DFT results

Crystal	Space group	System	Functional	Density of electronic states g(E) within roughly 0.4 eV on either side of the Fermi level [states/eV per atom]
Mo$_3$NbTi$_2$N$_6$	R3	B$_{\mathrm{N}}$ center (site 1 of 2), 1 out of 24	r²SCAN	0.329
Cu$_7$Ag	Cmmm	neutral Ag$_{\mathrm{Cu}}$ center (site 2 of 3), supercell of 32 atoms	HSE12	0.203
Al$_3$Ni$_2$Rh	P4/mmm	Li$_{\mathrm{Ni}}$ center, 1 out of 8	HSE	0.247
Ru$_6$ZrSc$_5$	Immm	-	BEEF-vdW	0.801
Zr6PtPd	Pm-3	neutral Zr-on-Pt antisite, 32-atom cell	HSE	0.919
SnAg$_4$Ba$_2$Ge$_3$	P$\bar{4}$m2	neutral V$_{\mathrm{Ag}}$ center (site 3 of 3), supercell of 40 atoms	rVV10	0.510
CuTi$_4$Si$_4$	C2/m	-	HSE	0.337
Cu$_3$Pd$_4$As	I4/mmm	Ga$_{\mathrm{As}}$ center, 1 out of 4	r²SCAN	0.361
CuScB	Cmcm	-	HSE	0.257
Cu4Ag3In3Sn2	Cm	-	HSE	0.306
W$_2$Si$_{10}$C$_{11}$N	P1	-	r2SCAN-L	0.410
Ni$_9$TiSb$_2$	P4/mmm	-	OFR2	0.658